DFT results

When a (110)-oriented surface of tetragonal Ag8As (silver arsenide) (No. 139) (slab: large) is calculated with the study of adsorption in BEEF-vdW (on RPBE's structures), the BEEF-vdW ensemble spread in ΔE_ads(COOH) is 0.25 eV, the BEEF-vdW ensemble spread in ΔE_ads(HCOO) is 0.24 eV and the Bayesian error estimate σ for the difference in COOH and HCOO adsorption energies (BEEF-vdW) is 0.12 eV.
When a (101)-oriented surface of tetragonal AuAs (gold arsenide) (No. 131) (slab: large) is calculated with the study of adsorption in BEEF-vdW (on RPBE's structures), the BEEF-vdW ensemble spread in ΔE_ads(COOH) is 0.18 eV, the BEEF-vdW ensemble spread in ΔE_ads(HCOO) is 0.20 eV and the Bayesian error estimate σ for the difference in COOH and HCOO adsorption energies (BEEF-vdW) is 0.10 eV.
We ran the study of adsorption in BEEF-vdW (on RPBE's structures) on a (111)-oriented surface of monoclinic Au2As3 (gold arsenide) (No. 12) (slab: large) and found that its BEEF-vdW ensemble spread in ΔE_ads(COOH) is 0.24 eV, its BEEF-vdW ensemble spread in ΔE_ads(HCOO) is 0.26 eV and its Bayesian error estimate σ for the difference in COOH and HCOO adsorption energies (BEEF-vdW) is 0.08 eV.
When cubic NiPSe(100) (No. 198) (slab: large) is calculated with the study of adsorption in BEEF-vdW (on RPBE's structures), the BEEF-vdW ensemble spread in ΔE_ads(COOH) is 0.20 eV, the BEEF-vdW ensemble spread in ΔE_ads(HCOO) is 0.24 eV and the Bayesian error estimate σ for the difference in COOH and HCOO adsorption energies (BEEF-vdW) is 0.10 eV.